Ag2Au5Pt2 in P-1 by r2SCAN meta-GGA → absorption cross section per particle volume (C_abs/V) for a small sphere immersed in water, 400 to 700 nm 22 μm²/μm³, absorption cross section per particle volume (C_abs/V) for a small sphere immersed in water, 700 to 1350 nm 4.6 μm²/μm³
CuAu-ordered AlAs2Ga by r2SCAN meta-GGA → absolute value of eQV_zz/h at the aluminum nucleus 0.133 MHz, frequency of the uppermost Al NQR line 0.040 MHz, principal EFG component V_zz at the As site -5.06 ×10²¹ V/m², η_Q(As) 0.94, absolute value of eQV_zz/h at the arsenic nucleus 38.1 MHz, frequency of the uppermost As NQR line 21.7 MHz
Sc2YZr in C2/m by r2SCAN meta-GGA → Y 4d partial density of states at the Fermi level per eV per Y atom 0.97, Sc 3d partial density of states at the Fermi level per eV per Sc atom 0.86, Zr 4d partial density of states at the Fermi level per eV per Zr atom 0.87
N3ScY2 in Immm by r²SCAN + spin-orbit coupling → valence-band spin splitting 0.00 meV, spin-splitting parameter α of the valence band 0.00 eV Å, SOC-induced conduction-band spin splitting 0.00 meV, coefficient α of the linear-in-k spin splitting in the conduction band 0.00 eV Å